high-Σ asymmetric grain boundary in fcc Ir (Σ75, 52.2°, planes (3 -4 0)/(2 -11 10)) with interstitial C, number 2 of 160 candidate sites, most stable first, ranked by a machine-learned force field, solute areal density 0.9 nm⁻²; r2SCAN meta-GGA (remark: not checked against measurements); segregation energy from its most stable site in bulk Ir (negative if bound): -1.84 eV
bare W(110) surface, reaction Hf(NEtMe)4 → C12H31HfN4* + H* (by C-H scission; Hf(NEtMe)4 = tetrakis(ethylmethylamido)hafnium) at a full inhibitor layer of aniline (bound by aniline → C6H6N* + ½ H2; 2.0 per nm²), 1.48 nm² supercell, gas pressure 10 Pa; transition-state theory on r²SCAN+rVV10 (remark: not checked against measurements; an unconfirmed saddle; with estimated vibrations); Arrhenius activation energy of the reaction from the adsorbed state (250 °C): 0.31 eV; log10 of the prefactor of the reaction from the adsorbed state in s⁻¹ (250 °C): 9.4; log10 of the rate constant of the reaction from the adsorbed state in s⁻¹ (250 °C): 6.4; log10 of the reverse rate constant in s⁻¹ (250 °C): 5.1; log10 of the reaction probability per collision (250 °C): -3.9
electron-impact fragmentation of C2H3Cl gas into the cation C2H3⁺ and the atomic anion Cl⁻, parent molecule: chloroethylene; r²SCAN-D4//ωB97X-D3(BJ) (remark: not checked against measurements); thermochemical threshold energy at 0 K: 9.10 eV
amorphous Al2O3 with 7.2 OH per 100 Å² of surface, reaction O-[C4H12NSi]* + Mo(NtBu)2(NMe2)2 → O-Mo(NtBu)2(NMe2)* + [C4H12NSi]NMe2 (Mo(NtBu)2(NMe2)2 = bis(tert-butylimido)bis(dimethylamido)molybdenum) at a full inhibitor layer of bis(dimethylamino)dimethylsilane (bound by SiMe2(NMe2)2 + H* → SiC4H12N* + C2H7N; 1.8 per nm²), less one molecule per cell,, 1.11 nm² supercell, gas pressure 10 Pa; transition-state theory on r²SCAN+rVV10 (remark: not checked against measurements; an unconfirmed saddle; crowded by its periodic images; one patch of a glass that a learned potential made; other bonds change too; the slab has a lower form; with estimated vibrations); log10 of the prefactor of the reaction from the adsorbed state in s⁻¹ (250 °C): 8.1; log10 of the rate constant of the reaction from the adsorbed state in s⁻¹ (250 °C): -7.1